As2CaPd2 (space group I4/mmm) by GGA-PBEsol -> mean density of states in a window of roughly ±0.2 eV centred on EF 0.384 states/eV per atom
ordered Sn0.625Ge0.375 (space group Cm) by rSCAN -> mean density of states in a window of roughly ±0.2 eV centred on EF 0.035 states/eV per atom
K2CuMnF6 (space group Fm-3m) by GGA-PBEsol -> mean density of states in a window of roughly ±0.2 eV centred on EF 0.170 states/eV per atom, spin polarization around the Fermi energy 100 %, largest atomic spin magnetic moment 3.663 Bohr magnetons
Heusler CuNi2Sn, ε_[111] = +2.4%, uniaxial by GGA-PBEsol -> mean density of states in a window of roughly ±0.2 eV centred on EF 0.559 states/eV per atom, mean Fermi speed 5.975 10⁵ m/s, strain energy 4.485 meV atom⁻¹, axial stress under uniaxial loading (tensile positive) 4.681 GPa
MoNbS4 (space group P-6m2), ε_[11-20] = +0.75%, uniaxial by rev-vdW-DF2 -> mean density of states in a window of roughly ±0.2 eV centred on EF 0.445 states/eV per atom, strain energy 0.600 meV atom⁻¹, axial stress under uniaxial loading (tensile positive) 1.301 GPa
Cr3Si-type PtTi3 by DFT-LDA -> mean density of states in a window of roughly ±0.2 eV centred on EF 1.258 states/eV per atom
Sc2GaBi3 (space group P-6m2) by GGA-PBE -> mean density of states in a window of roughly ±0.2 eV centred on EF 0.677 states/eV per atom
ordered Ta0.6Nb0.4N (space group Amm2), +0.5% isotropic strain within the (001) plane by optB88-vdW -> mean density of states in a window of roughly ±0.2 eV centred on EF 0.061 states/eV per atom
ordered NiGe0.5Si0.5 (space group Pmc21) by GGA-PBE -> mean density of states in a window of roughly ±0.2 eV centred on EF 0.274 states/eV per atom
BP2Sb (space group P3m1) by PBE+D3 -> mean density of states in a window of roughly ±0.2 eV centred on EF 0.341 states/eV per atom, mean Fermi speed 4.377 10⁵ m/s
GeNiPdSi (space group Pmn21) by rSCAN -> mean density of states in a window of roughly ±0.2 eV centred on EF 0.262 states/eV per atom
FeRuV2 (space group P4/mmm), +1.6% isotropic strain within the (100) plane by RPBE -> mean density of states in a window of roughly ±0.2 eV centred on EF 1.159 states/eV per atom, spin polarization around the Fermi energy 23.44 %, largest atomic spin magnetic moment 1.931 Bohr magnetons, strain energy 6.844 meV atom⁻¹, average of the two in-plane principal stresses (tension taken as positive) 5.274 GPa
Ag2CuIn (space group P3m1), -1.5% biaxial strain in the (0001) plane by rev-vdW-DF2 (remark: doubtful: the k-mesh, or the interpolation on it, may be too coarse) -> mean density of states in a window of roughly ±0.2 eV centred on EF 0.293 states/eV per atom
HfNbTi2Si4 (space group Pmmm) by GGA-PBEsol -> mean density of states in a window of roughly ±0.2 eV centred on EF 0.570 states/eV per atom
AgCu2In (space group F-43m), at 8 GPa by r2SCAN meta-GGA -> mean density of states in a window of roughly ±0.2 eV centred on EF 0.247 states/eV per atom, mean Fermi speed 13.65 10⁵ m/s
PdPtSi2 (space group P21/m) by GGA-PBE -> mean density of states in a window of roughly ±0.2 eV centred on EF 0.237 states/eV per atom
C4W3Zr (space group R-3m) by DFT-LDA -> mean density of states in a window of roughly ±0.2 eV centred on EF 0.407 states/eV per atom
ErNi4Re (space group F-43m) by GGA-PBEsol (remark: doubtful) -> mean density of states in a window of roughly ±0.2 eV centred on EF 2.380 states/eV per atom, spin polarization around the Fermi energy -31.79 %, largest atomic spin magnetic moment 2.645 Bohr magnetons
Al2NiPtRu (space group I4mm) by WC -> mean density of states in a window of roughly ±0.2 eV centred on EF 1.153 states/eV per atom
AlCuGa (space group F-43m) by optB86b-vdW -> mean density of states in a window of roughly ±0.2 eV centred on EF 0.292 states/eV per atom, mean Fermi speed 11.56 10⁵ m/s
BiLa2O6Ru (space group R3), at 7.5 GPa by GGA-PBE -> mean density of states in a window of roughly ±0.2 eV centred on EF 0.354 states/eV per atom, spin polarization around the Fermi energy -97.52 %, largest atomic spin magnetic moment 0.764 Bohr magnetons
As2ScW (space group P-6m2), at 7.5 GPa by optB88-vdW -> mean density of states in a window of roughly ±0.2 eV centred on EF 0.648 states/eV per atom
CoPtSi2 (space group Pmc21), +2.25% isotropic strain within the (001) plane by vdW-DF-cx -> mean density of states in a window of roughly ±0.2 eV centred on EF 0.179 states/eV per atom
ordered Si0.5Ge0.2Sn0.3 (space group R3m), at 6 GPa by DFT-LDA -> mean density of states in a window of roughly ±0.2 eV centred on EF 0.117 states/eV per atom